First-principles data

## TaVAsP (space group No. 44)
DFT (PBEsol) results
formation energy: -0.77 eV per atom

## Ca-In-Sn compound Ca₂InSn (space group No. 123)
DFT (PBEsol) results
formation energy: -0.60 eV per atom

## CaGeF₄ (space group No. 38)
r2SCAN meta-GGA results
formation energy: -3.11 eV per atom

## magnesium cadmium zinc oxide MgCd₂ZnO₄ (space group No. 6)
r2SCAN meta-GGA results
formation energy: -1.70 eV per atom